Simulation summary

BeCdSn<sub>2</sub>P<sub>4</sub> (I-4, tetragonal) by PET-OMAD-S (machine-learned potential) (remark: without LO-TO splitting) => highest zone-center phonon frequency 541 cm-1
RbKPdBr<sub>4</sub> (Pmmm, orthorhombic), applied [001]–[100] shear of +2.25% by GGA-PBEsol => calculated band gap 1.26 eV
Au<sub>2</sub>AsPO<sub>8</sub> (C2, monoclinic) by r²SCAN => volume 14.7 Å³/atom
Fr2TlInBr6 (Fm-3m) by r2SCAN+SOC => formation energy -1.54 eV/atom
NaCdPO<sub>4</sub> (I-4, tetragonal) by MACE-MPA-0 (machine-learned potential) (remark: without LO-TO splitting) => highest zone-center phonon frequency 956 cm-1
Cd3STeSe (Cm) by PBEsol+D3(BJ) (remark: doubtful: the gap is so narrow that the bands may be inverted) => mean electron effective mass 0.05 m_e
NiZnAs (F-43m, cubic) by r2SCAN+rVV10 => volume 14.6 Å³/atom
Ga2AlAs3 (I-4m2), +2% biaxial strain in the (001) plane, other dimensions held by PBEsol+D3(BJ) => energy relative to the unstrained cell 9.093 meV/atom, mean in-plane stress, positive in tension 3.146 GPa
Cu<sub>4</sub>PtAl<sub>5</sub> (P4/mmm, tetragonal) by EAM (force field) (remark: doubtful: it relaxed to a cell whose proportions differ from the given one's by over 8%) => lowest optical phonon at the zone centre (negative if imaginary) 54.02 cm⁻¹
CdAl<sub>3</sub>N (Pm-3m, cubic), with the lattice vectors of CdSc<sub>3</sub>N by MACE-MPA-0 (machine-learned potential) => lowest optical phonon at the zone centre (negative if imaginary) -270.1 cm⁻¹
SrVO2 (R-3m), on the lattice of CaVO2 by CHGNet 0.3.0 (machine-learned potential) => lowest optical phonon at the zone centre (negative if imaginary) 139.3 cm⁻¹
Nb<sub>5</sub>Pt (C2/m, monoclinic) by GGA-PBEsol => bulk modulus 206 GPa